HSE06 gives BaSrTi2O6 (space group P4mm, #99) a calculated band gap of 3.3 eV. Experimentally, Ba0.5Sr0.5TiO3 (alloy, Pm-3m) has an optical gap of 3.05 eV (film, spin-coated at 5500 rpm on Si, annealed at 850 C, Tauc plot from reflectance). PBEsol gives In5P4Sb (space group R3m, #160) (-2% isotropic strain within the (11-20) plane) an energy relative to the unstrained cell of 7.198 meV/atom and a mean in-plane stress, positive in tension of -2.226 GPa. PET-MAD-S 1.6 (machine-learned potential) gives B2NP (space group P3m1, #156) (ε_biax = +2% in the (11-20) plane, all other strains zero) a lowest optical phonon at the zone centre (negative if imaginary) of 305.1 cm⁻¹. r²SCAN gives a nanosheet of LaI2 a density of states within about 0.2 eV of the Fermi level of 0.376 states/eV per atom. r²SCAN gives GeC (space group Pm, #6) (+1% uniaxial strain parallel to [100]) a volume of 13 Å³ per atom. PBE predicts that AgAl3 (space group Pm-3m, #221) (remark: without LO-TO splitting) has a highest zone-center phonon frequency of 269 cm⁻¹. PBEsol predicts that TiMnSi2 (space group P21, #4) has a density of states within about 0.2 eV of the Fermi level of 0.640 states/eV per atom, a spin polarisation near the Fermi level of 5.05 % and a largest spin moment on one atom of 0.584 μB. PBEsol predicts that Ni6GeSi (space group P4/mmm, #123) (-1% isotropic strain within the (001) plane) has a strain normal to the (001) plane of 1.058 %. PBE gives Y3Si6N11 (space group P4bm, #100) (+2% uniaxial strain parallel to [001]) a calculated band gap of 3.0 eV. MACE-MPA-0 (machine-learned potential) predicts that TaNbC2 (space group P-6m2, #187) has a bulk modulus of 285 GPa. WC gives osbornite (TiN) a density of states within about 0.2 eV of the Fermi level of 0.408 states/eV per atom, a mean Fermi velocity of 7.253 10⁵ m/s, a shear modulus (Hill average) of 199.2 GPa, a Young's modulus (Hill average) of 489.6 GPa, an elastic constant C11 of 635.5 GPa and an elastic constant C12 of 133.6 GPa. As measured, it has a shear modulus of 176.2 GPa, a Young's modulus of 340 GPa, a C11 of 625 GPa (cubic) and a C12 of 165 GPa (cubic). PBEsol gives Sr2FeCuO6 (space group Fm-3m, #225) (+1.2% uniaxial strain parallel to [111]) a net magnetic moment of 0.4 μB per atom. PBE predicts that antiperovskite Ca3SnO (-0.75% isotropic strain within the (001) plane) has a density of 3.776 g/cm³, a mean distance to the nearest neighbour of 2.606 Å, a shortest distance from O to its first shell of neighbours of 2.401 Å, a longest distance from O to its first shell of neighbours of 2.431 Å and a strain normal to the (001) plane of 0.495 %. PBE gives MgZn5O6 (space group P31m, #157) (-0.75% isotropic strain within the (0001) plane) a strain normal to the (0001) plane of 0.709 %. r²SCAN gives matlockite-type BaFBr a mean electron effective mass of 0.52 electron masses. MACE-MPA-0 (machine-learned potential) predicts that Zr3GeO8 (space group P2/m, #10) (fixed Sn3GeO8 cell) has a shear modulus (Hill average) of 83.37 GPa, a Young's modulus (Hill average) of 223.6 GPa, a Poisson's ratio (Hill average) of 0.341, a longitudinal speed of sound in a polycrystal of 7.892 km/s, a transverse speed of sound in a polycrystal of 3.877 km/s and an elastic Debye temperature of 568.8 K.